initially bare amorphous HfO2, then modified (O replaced by 2 Br: 2.5 per nm²), recoil ejection of Hf from the surface, kick along the outward normal to the Hf atom, which has 3 Hf-O and 4 Hf-Br bonds to the surface and lies 1.62 Å below the highest atom, 1.19 nm² cell at 0 K, one trajectory after a recoil of 12.24 eV by r2SCAN molecular dynamics (remark: may be off, as the trajectory didn't conserve energy well; a learned potential made the glass) => potential energy gained by the system at time 15.48 fs 1.95 eV, potential energy gained by the system at time 32.93 fs 5.07 eV, potential energy gained by the system at time 53.93 fs 6.86 eV, potential energy gained by the system at time 86.93 fs 7.97 eV, potential energy gained by the system at time 143.93 fs 7.64 eV, potential energy gained by the system at time 275.92 fs 8.74 eV
shorted MIM structure with ruthenium-terminated RuAl(001) plates and a (001)-oriented P4mm PbTiO3 insulator, 16 cation planes thick, ending in TiO2 below and PbO above, CsCl-type RuAl strained to fit the film, abrupt single-domain model, polarized toward the top interface by LDA on r2SCAN+rVV10 geometries (remark: the same calculation in HSE06 missed its lab check; the electrode is strained by up to 8.0%) => E_C − E_F at the interface that the polarisation points away from 0.54 eV, electron injection barrier at the electrode to which the polarization points 0.34 eV, E_F − E_V at the interface that the polarisation points away from 1.10 eV, hole injection barrier at the electrode to which the polarization points 1.29 eV
(101) surface of α-cristobalite SiO2 with a single-silanol density of 4.9 nm⁻², V atom (in Cl2HOV; bonded to O and 2 Cl, and to O of the surface) of the adsorbed product of the step O-VCl3* + H2O → O-VCl2(OH)* + HCl (earlier: VCl4 binds at O-H and loses Cl as HCl), coverage 0.61 per nm² by r2SCAN ΔSCF on r2SCAN+rVV10 geometries (remark: not checked against measurements; the product may have lower forms; less sure, as electrons probably drifted into a level that the hole pulls down; about the mean of a spin-split line; less sure for a transition metal in a compound) => ΔBE(V 2p3/2) vs. V bonded to O and 3 Cl in VOCl3(g) -1.92 eV, ΔBE_final(V 2p3/2) vs. V bonded to O and 3 Cl in gas-phase VOCl3 -0.66 eV
aqueous cleavage of the Si-O bond of SiF-O at a corner of the cube Si8O12, whose other corners bear H (a cluster model of SiO2) by OH⁻, 3 further explicit waters, etchant at 1 mol/L, associative path by ωB97M-V/SMD//B3LYP-D4 (remark: this method missed its lab check) => Gibbs free energy of the reactant complex relative to the separated reactants at 25 °C 38.7 kJ/mol, first transition-state free energy referenced to the reactants at infinite separation (silicon–oxygen bond formation, 25 °C) 54.2 kJ/mol, Gibbs energy of the addition intermediate at 25 °C measured from the isolated reactants -35.8 kJ/mol, Gibbs free energy of TS2 (Si–O bond cleavage) relative to the separated reactants at 25 °C 5.0 kJ/mol, G(product complex) − G(separated reactants) at 25 °C -34.4 kJ/mol
the reaction cyclo[C(CHCH2)CHCHCHCH]* → cyclo[C(CCH2)CHCHCHCH]* + H* on Ru/Si-terminated CsCl-type RuSi(110) precovered with 14.4 Si per nm², 0.97 nm² cell by harmonic transition-state theory on optB88-vdW//rev-vdW-DF2 (remark: the same calculation in rev-vdW-DF2 missed its lab check on clean surfaces' barriers; the surface itself rearranges; the layer rearranges into a higher form than its reference, and a lower one may exist; the barrier may be too high, as the path starts above the reactants' lowest state) => lg(k_fwd/s⁻¹) at 200 °C -3.2, lg(k_fwd/s⁻¹) at 300 °C -0.3, lg(k_fwd/s⁻¹) at 400 °C 1.8
Y- and Ta-codoped o-HfO2 (Pca2₁), Y at 6.25% and Ta at 6.25% of the cation sublattice, clamped to the polar phase's (001) plane at -2% biaxial strain, in its own lowest orientation, one quasi-random Hf28Y2Ta2O64 cell by LDA (remark: not checked against measurements) => ΔE vs. polar Pca21 film -24.2 meV per formula unit
ordered Hf0.5Zr0.5O2 (Pc), Sc–F defect pair (Sc_Hf–F_O), an ordered alloy, in its lowest form at each charge by HSE06 (remark: not checked against measurements) => lowest eigenvalue of the elastic dipole tensor in charge state 0 (positive for lattice expansion) -1.8 eV, intermediate eigenvalue of the elastic dipole tensor in charge state 0 (positive for lattice expansion) 1.0 eV, largest eigenvalue of the defect force-dipole tensor at charge 0 (positive when the defect expands the lattice) 2.5 eV
bare anatase TiO2(101) slab, ordered monolayer of the carboxylic acid C12H24O3 (R-COOH → RCOO* + H*, R = 11-hydroxyundecyl, H* on a surface anion), 3.45 molecules per nm², 2 per cell by r2SCAN+rVV10 on rev-vdW-DF2 geometries (remark: this kind of calculation missed its lab check; such changes were mostly too negative) => ΔWF upon coating (vacuum-level offset, band bending not included) -2.16 eV
Ge (Fd-3m), F interstitial at the 90° Shockley partial dislocation, Burgers vector 1/6⟨112⟩, line along ⟨110⟩, glide plane (111), core structure: glide set, with the single-period reconstruction, one defect per 16.1 Å of line by r2SCAN => nearest-neighbor distance of F at the dislocation core, charge state -1 1.99 Å, net atomic charge of F at the dislocation core from Löwdin population analysis, charge state -1 -0.55 e, separation between the most favourable binding site and the centre of the dislocation core in charge state -1 1.2 Å, Voronoi excess volume, before segregation, of its most favourable core site at charge -1 2.5 %
F adatom on Nb(110) by PBEsol (remark: the same calculation in r2SCAN+rVV10 missed its lab check on barriers) => lowest hopping diffusion barrier 0.214 eV
AlN (wurtzite, overall cation-site occupancy: Mg 25%, Hf 25%, dopants in full columns along c), stress-free, Al24Mg12Hf12N48 cell, single domain by PBEsol (remark: the same calculation in r2SCAN+rVV10 missed its lab check) => piezoelectric charge coefficient (d33) 33.9 pm/V, piezoelectric charge coefficient (d31) -11.8 pm/V, piezoelectric charge coefficient (d15) -2.0 pm/V, film piezoelectric modulus d33,f under substrate clamping, along c 17.88 pm/V
zinc-blende GaP (F-43m), Zn–Mg defect pair (Zn_Ga–Mg_Ga), charge -1, spin 1/2, about Cs symmetry, nucleus: P with 4 Ga at 2.35 to 2.37 Å, 3.73 Å from the atom with the most spin, mean of 2 alike by HSE06 (remark: probably depends on the cell's size; the isotropic part lacks core polarization) => smallest-magnitude principal value of the ³¹P hyperfine tensor -3.79 MHz, ³¹P hyperfine parameter A_yy (principal value of intermediate magnitude) -3.99 MHz, ³¹P principal hyperfine coupling constant (largest in magnitude) 34.7 MHz
β-Si3N4(0001) functionalized with 6.0 NH2 and 6.0 NH per square nanometer, reaction N-SiHCl2* + N → N-SiCl2* + NH (hydrogen abstraction by a radical; following N-H* + SiHCl3 → N-SiHCl2* + HCl; the grafted Si is bonded to one NH of the surface), 1.50 nm² cell by transition-state theory on rev-vdW-DF2//r2SCAN+rVV10 (remark: not checked against measurements) => log10 of the pseudo-first-order rate constant (s⁻¹) for reaction of a free site with the gas at 1 Torr and 100 °C 4.4, log10 of the pseudo-first-order rate constant (s⁻¹) for reaction of a free site with the gas at 1 Torr and 200 °C 4.5, log10 of the pseudo-first-order rate constant (s⁻¹) for reaction of a free site with the gas at 1 Torr and 300 °C 4.6, log10 of the pseudo-first-order rate constant (s⁻¹) for reaction of a free site with the gas at 1 Torr and 400 °C 4.7, base-10 log of the elementary-step rate constant, in s⁻¹, from the adsorbed initial state at 100 °C 10.2, base-10 log of the elementary-step rate constant, in s⁻¹, from the adsorbed initial state at 200 °C 10.7
a-Si2N2O (1.7 NH2 nm⁻², 3.4 OH nm⁻², 3.4 NH nm⁻²), etch step (*N)(*O)2SiF + HCl(g) → (*N)(*O)SiClF + *OH (HCl breaking the Si-O back bond), at the Si that starts bonded to F at 1.59, O at 1.62, O at 1.62 and N at 1.70 Å, whose 1.62 Å bond breaks, 1.18 nm² cell by transition-state theory on r2SCAN+rVV10 (remark: this method missed its lab check on barriers; a proton is already shared or passed in the adsorbed state; its edge-sharing tetrahedra may be unusually reactive; one patch of a glass that a learned potential made; one site of one small amorphous model; the surface is metastable, as it has a lower form) => log base 10 of the per-second reaction rate constant of the adsorbed species at 25 °C -8.5, log base 10 of the per-second reaction rate constant of the adsorbed species at 250 °C 0.6, log base 10 of the per-second reaction rate constant of the adsorbed species at 600 °C 5.5
ClO⁻ oxidation of the silicon–hydrogen bond of Si(OH)3-H in aqueous medium, 3 further explicit waters, etchant at 1 mol/L, multistep oxidation by DLPNO-CCSD(T)/CBS//B3LYP-D4 plus ωB97M-V/SMD solvation (remark: this method missed its lab check) => Gibbs free energy of the reactant complex relative to the separated reactants at 25 °C 13.5 kJ/mol, first transition-state free energy referenced to the reactants at infinite separation (silicon–oxygen bond formation, 25 °C) 37.9 kJ/mol, Gibbs energy of the addition intermediate at 25 °C measured from the isolated reactants 32.8 kJ/mol, relative Gibbs free energy of transition state 2 vs. separated reactants, H–O bond forming, Si–H and O–Cl bonds breaking, at 25 °C 70.3 kJ/mol, G(product complex) − G(separated reactants) at 25 °C -425.7 kJ/mol
amorphous indium gallium zinc oxide with an atomic ratio of In:Ga:Zn = 4:1:1, In atom (bonded to 4 O; 3.28 Å from the defect) at an O vacancy with one H 3.6 Å away (charge -1; as H on metal; the missing O was bonded to 2 In, 1 Ga and 1 Zn; the metals nearest to the vacant site are Zn at 1.8 Å, In at 1.8 Å, Zn at 2.5 Å, In at 2.7 Å and In at 3.5 Å) by r2SCAN (remark: not checked against measurements; a learned potential made the glass; it may ionize in a larger cell; metals trap two of the electrons, and in HSE06 such forms are almost never as stable as charge +1; without the cell's charged background, about 0.2 eV higher per unit of positive charge; with the core hole its sign may differ) => initial-state chemical shift of the In 1s binding energy from its mean in the defect-free film 0.36 eV, initial-state ΔBE(In 1s) vs. the same atom without the defect -0.01 eV
the reaction Si3H8* → SiH3SiH2* + SiH3* on Si-terminated NiSi2(111) precovered with 15.6 Si per nm², 1.15 nm² cell by harmonic transition-state theory on RPBE//rev-vdW-DF2 (remark: the reactant is unbound in this method, so this means little) => lg(k_fwd/s⁻¹) at 200 °C -1.4, lg(k_fwd/s⁻¹) at 300 °C 0.9, lg(k_fwd/s⁻¹) at 400 °C 2.6
interstitial O in amorphous In-Ga oxide (In:Ga = 1:1), at a site where it rests at charge 0 as a peroxide ion, with O bonded to Ga at 1.90 Å, In at 2.18 Å, In at 2.53 Å, and O bonded to In at 2.13 Å, In at 2.43 Å by DD-PBE0 (remark: a learned potential made the glass; not checked against measurements, and a related check on crystals missed; one site in one model) => E_CBM - E(0/−2) 1.52 eV
NiAl (Pm-3m), freestanding nanowire (growth direction [100], diameter 2.33 nm), 104 atoms per repeat, as Al52Ni52 by RPBE on rescaled r2SCAN geometries (remark: not checked against measurements) => E − E_bulk per atom at 0 K 0.237 eV/atom, surface excess energy based on nominal area at 0 K 1.82 J/m2
gaseous PtH2(cod), cod: 1,5-cyclooctadiene by ωB97X-D3(BJ) => net dipole moment 4.55 D
a shorted capacitor of tetragonal (P42/nmc) ZrO2 (100) between Rh(110) electrodes, 8 cation planes thick, clamped to the polar phase's lattice, pseudocubic indices, fourfold axis in the plane along the polar phase's long axis, fcc Rh strained to fit the film, abrupt single-domain model by LDA on r2SCAN+rVV10 geometries (remark: not checked against measurements) => excess energy over the otherwise identical capacitor with a polar film 55 meV per formula unit, part of the energy relative to the polar capacitor that comes from the two interfaces and the field 0.21 J/m2
NbN (Fm-3m), under a constant hydrostatic pressure of 8 GPa, in tension along [100], other stresses relaxed, stress and strain counted from the hydrostatic state by r2SCAN (remark: in r2SCAN the structure is unstable, or nearly so, even before it's strained) => [010] lateral strain at a longitudinal tensile strain of 1% -0.2 %, [010] lateral strain at a longitudinal tensile strain of 2.5% -0.4 %, [010] lateral strain at a longitudinal tensile strain of 5% -0.8 %, [010] lateral strain at a longitudinal tensile strain of 7.5% -1.3 %, [010] lateral strain at a longitudinal tensile strain of 10% -1.7 %, [010] lateral strain at a longitudinal tensile strain of 12.5% -2.0 %
bixbyite In2O3, Co-for-In substitution, on the In site with 6 O neighbours at a mean 2.18 Å, net spin 3 μB at charge +1 and 4 μB at charge 0, in a metastable form at charge +1 by HSE06 => E(+1/0) - E_VBM 0.55 eV, E_CBM - E(+1/0) 2.06 eV
Sr- and W-codoped o-Hf0.5Zr0.5O2 (Pca2₁), Sr at 6.25% and W at 6.25% of the cation sublattice, stress-free, one quasi-random Hf14Zr14Sr2W2O64 cell, uniform polarization reversal with the polar and spacer layers swapping roles by PBEsol (remark: not checked against measurements) => activation barrier for ferroelectric switching 29.1 meV per formula unit, energy of the switched state relative to the initial state, with the dopant sites unchanged -6.8 meV per formula unit, c-axis spontaneous polarization, half the polarization change on switching 52.7 μC/cm2
interface-adjacent H interstitial at the coherent In0.5Ga0.5P/GaAs(001) heterointerface, 0.4 Å into the GaAs from interface 1, bonded to 1 P at charge +1, bonded to 1 Ga at charge -1 by HISS (remark: one site in one model; a metastable level in HSE06; the same calculation in HSE06 missed its lab check) => energy of the +1/0 transition level relative to the valence-band edge of GaAs 1.49 eV
C replacing O in a stack of amorphous HfO2 and amorphous SiO2 between TiN(001) electrodes, O excess 1.7 nm⁻², in the electrode's outer plane at interface 2 (with the amorphous SiO2), at a site bonded to 1 Si + 1 Ti, 8.6×10¹³ per cm² by r2SCAN (remark: one site in one model; the defect moves or rebonds away from this site; includes a wider rearrangement of the stack; not checked against measurements) => formation energy at the electrode Fermi level, referenced to graphite and molecular O2 6.60 eV
a-In-Zn-O (cation ratio In:Zn = 5:1), O atom (bonded to 4 In; 2.39 Å from the defect) at an O vacancy with one H 4.1 Å away (charge +1; as H on metal; the missing O was bonded to 4 In; the metals nearest to the vacant site are In at 2.2 Å, In at 2.3 Å, In at 2.5 Å, In at 2.7 Å and Zn at 2.9 Å) by r2SCAN (remark: not checked against measurements; a learned potential made the glass; without the cell's charged background, about 0.2 eV higher per unit of positive charge; with the core hole its sign may differ) => initial-state chemical shift of the O 1s binding energy from its mean in the defect-free film 0.31 eV, initial-state ΔBE(O 1s) vs. the same atom without the defect -0.32 eV
alpha-Al2O3 (R-3c), Ge–Ge defect pair (Ge_Al–Ge_Al), charge +1, spin 1/2, about C3 symmetry, nucleus: O with 2 Al at 1.85 to 1.88 Å and 1 Ge at 1.93 Å, 2.25 Å from the atom with the most spin, mean of 3 alike by DD-PBE0 on HSE06 geometries (remark: this charge is never the stable one) => isotropic hyperfine interaction with the oxygen-17 nucleus -60.1 MHz, uniaxial hyperfine constant b of the oxygen-17 nucleus (A∥ = a + 2b) -11.3 MHz, spin-up minus spin-down electron count in the atom's Voronoi cell 0.070 electrons
O-vacancy defect near the interface of an amorphous La2O3 film on amorphous SiO2, 6.1 Å into the amorphous La2O3 from interface 1, at a site bonded to 4 La by HSE06 (remark: one site in one model) => net spin polarization N↑ − N↓ in charge state +1 1 Bohr magnetons, shortest La–La internuclear distance across the vacancy with defect charge q = +1 4.17 Å, largest atomic Hirshfeld spin population, on La, charge state +1 0.26 Bohr magnetons
interstitial O near the interface of amorphous HfO2 on monolayer MoS2, 0.1 Å into the monolayer MoS2 from interface 2, bonded to 3 Hf at charge +2, bonded to 3 Hf at charge -2 by HISS (remark: one site in one model; includes a wider rearrangement of the stack; the defect moves or rebonds away from this site; its depth differs with its charge; the same calculation in HSE06 missed its lab check) => effective Hubbard correlation energy U of the defect at charge 0 2.79 eV, effective Hubbard correlation energy U of the defect at charge -1 -1.66 eV
Ga2O3 in the amorphous phase, O atom (bonded to 3 Ga; 3.89 Å from the defect) at an O vacancy holding one H (charge +1; as H on metal; the missing O was bonded to 3 Ga; nearest metals Ga at 1.8 Å, Ga at 2.1 Å, Ga at 2.4 Å, Ga at 3.2 Å and Ga at 3.5 Å) by r2SCAN (remark: not checked against measurements; a learned potential made the glass; without the cell's charged background, about 0.2 eV higher per unit of positive charge; with the core hole its sign may differ) => initial-state chemical shift of the O 1s binding energy from its mean in the defect-free film -0.03 eV, initial-state ΔBE(O 1s) vs. the same atom without the defect 0.06 eV
Al (Fm-3m), freestanding nanowire (growth direction [111], diameter 2.41 nm), 199 atoms per repeat, 300 K, current along the wire by PBEsol on rescaled r2SCAN geometries (remark: not checked against measurements; the k-mesh may miscount a channel) => ballistic conductance G_b 32.1 G₀, Sharvin conductance per unit area 0.536 ×10¹⁵ S/m², ratio of ballistic conductance per cross-sectional area to that of the bulk 0.363, (σ/τ)/(σ/τ)_bulk at equal constant τ 0.209